formula	space group	case	lab value	theory	remark	result
La2CAt2	P-3m1	-	-	OFR2	doubtful: it includes the strain energy of another functional's geometry	formation energy from the elements -1.05 eV/atom
ordered In$_{2.5}$Ga$_{0.5}$Te$_{4}$	I$\bar{4}$	under an applied pressure of 1.5 GPa	-	DFT (r2SCAN)	-	volume change -4.766 %
Cu3AsSe4	P-43m	-	Cu3AsSe4 (I-42m): band gap = 0.88 eV (298 K)	DFT-PBEsol	-	calculated bandgap energy 0.00 eV
Lu2NbVO8	I-4m2	-	-	DFT-PBEsol	-	formation energy from the elements -3.04 eV/atom